{"compound": "gas-phase dissociative electron attachment e⁻ + NiMe2 → NiMe + CH3⁻", "method": "B2GP-PLYP-D3(BJ)//ωB97X-D3(BJ)", "remark": "not checked against measurements; a ground state's spin is unsure; spin-contaminated", "thermochemical threshold energy at 0 K [eV]": 2.17}
{"compound": "Hf(OEt)4 adsorbed on Si(100)-(2×1), with one Cl on each dimer atom", "system": "not dissociated, surface concentration 0.42E14 cm-2", "method": "HSE06-D3//r2SCAN+rVV10", "remark": "not checked against measurements; counts from the monomer, though the vapour can be largely dimers; at best metastable, as a reacted form is lower in r2SCAN+rVV10", "adsorption energy (negative if bound) [eV]": -0.67}
{"compound": "amorphous Ta2O5 with 4.7 OH per nm²", "system": "reaction O-H* + HfI4 → O-HfI3* + HI, 1.27 nm² cell", "method": "r2SCAN+rVV10", "remark": "one patch of a glass that a learned potential made; the slab has a lower form", "length of the new Hf-O bond in the product [Å]": 1.96}
{"compound": "gas-phase reaction [SnH2]2 → 2 SnH2", "method": "a collision-limit estimate on CCSD(T)//PBE0-D3(BJ)", "remark": "not checked against measurements", "log10 of an upper bound on the high-pressure rate constant in s⁻¹ (200 °C)": 0.4, "log10 of an upper bound on the high-pressure rate constant in s⁻¹ (300 °C)": 3.3, "log10 of an upper bound on the high-pressure rate constant in s⁻¹ (400 °C)": 5.3}